Simulation summary

With DFT (r2SCAN), we obtain for Zr3NbTi2Ge4 (space group Amm2) a longest distance from Nb to its first shell of neighbours of 2.783 Å.
With DFT (r2SCAN), we obtain for Hf₃Nb₃Pt₂ (space group Pmm2) (uniaxial [010] strain of -1.5%) a longest distance from Nb to its first shell of neighbours of 3.239 Å and a mean transverse strain of 0.302 %.
Calculations on NbW2Mo8 (space group C2/m) (-0.8% biaxial strain in the (010) plane) with DFT (r2SCAN) yield a longest distance from Nb to its first shell of neighbours of 2.760 Å and a strain normal to the (010) plane of 0.516 %.
Calculations on Nb₂TiN₃ (space group Immm) (biaxial ε∥ = -3%, (100) plane) with DFT (r2SCAN) yield a longest distance from Nb to its first shell of neighbours of 2.223 Å and a strain normal to the (100) plane of 2.606 %.
Calculations on CrB-type NbB (space group Cmcm) (+1% uniaxial strain along [100]) with DFT (r2SCAN) yield a longest distance from Nb to its first shell of neighbours of 2.588 Å and a mean transverse strain of -0.227 %.
Calculations on Nb₂TaSiGe₅ (space group C2) (biaxial ε∥ = +1.2%, (001) plane) with DFT (r2SCAN) yield a longest distance from Nb to its first shell of neighbours of 2.928 Å and a strain normal to the (001) plane of -0.387 %.